Computed values

Task: estimate the GGA-PBEsol result for AuSeO3 (space group P21/m, monoclinic).
Answer: average volume per atom 13.4 Å³/atom

Task: estimate the PET-OMAD-S (machine-learned potential) result for Ni3C (space group R-3c) (+1% biaxial strain in the (10-10) plane).
Answer: lowest optical phonon frequency at Γ (imaginary shown as negative) 136.1 cm-1

Task: estimate the r²SCAN result for Ca2Al3 (space group Immm, orthorhombic).
Answer: room-temperature resistivity 19.5 uOhm cm

Task: estimate the HSE06+D3 result for C3FN (space group P21/m, monoclinic).
Answer: average volume per atom 16.3 Å³/atom

Q: What does PET-MAD-S 1.6+D3(BJ) (machine-learned potential) give for LiCd2InTeSe3 (space group Cm, monoclinic)?
A: The bulk elastic modulus is 39 GPa.

Q: What does PBEsol+SOC give for Ba2CoO3 (space group Immm, orthorhombic)?
A: The mean density of states in a window of roughly ±0.2 eV centred on E_F is 0.768 states/eV per atom and the maximum absolute m_orb over all atomic sites is 0.187 μ_B.

Task: estimate the LDA+U result for LaNiO2 (space group P4/mmm, tetragonal) ((001) biaxial strain, ε_∥ = -2.4%, ε_⊥ = 0) (remark: doubtful; without LO-TO splitting).
Answer: maximum zone-center phonon frequency (no LO-TO splitting) 652 cm-1

Task: estimate the r2SCAN+D3(BJ)-ATM result for In4Se3S (space group R3m, rhombohedral) (-1% [11-20] uniaxial strain).
Answer: ΔE vs. the undeformed cell 0.571 meV per atom and uniaxial normal stress (compression negative) -0.638 GPa